[r2SCAN+rVV10] 1T-SnSe2 (P-3m1), sheet, 1 layer: computed band gap Eg = 1.04 eV; vs experiment: bulk SnSe2 (trigonal, P-3m1): band gap = 0.97 eV
[HSE06@PBE] hafnium silicate (I41/amd), (110)-oriented surface, film thickness 9.3 Å: computed band gap Eg = 6.32 eV; vs experiment: bulk HfSiO4 (amorphous): band gap = 6.0 eV
[HSE06@PBE] HfZrO4 (Pmmn), (100) surface, 7.1 Å film: computed band gap Eg = 5.42 eV
[hybrid DFT (HSE06)] zincblende boron phosphide (F-43m): computed band gap Eg = 2.04 eV; vs experiment: band gap = 2.1 eV
[PW91] InGaAl4P6 (C222): computed band gap Eg = 1.62 eV
[DFT (r2SCAN)] AgCuAl (Imm2): computed band gap Eg = 0.00 eV
[r2SCAN+rVV10] griceite (lithium fluoride): computed band gap Eg = 10.38 eV; vs experiment: band gap = 14.2 eV
[PBE+D3(BJ)] BiSbSeTe2 (C2/m), atomically thin sheet, thickness of 2 layers: computed band gap Eg = 0.44 eV